Computed values

Ta at infinite dilution in bcc molybdenum was studied in r²SCAN, where its enthalpy of solution of Ta substituting for Mo equals -0.60 eV, its heat of solution of tantalum on the molybdenum sublattice at the solubility limit equals -0.02 eV and its ΔV per Ta-for-Mo substitution equals 2.0 Å^3.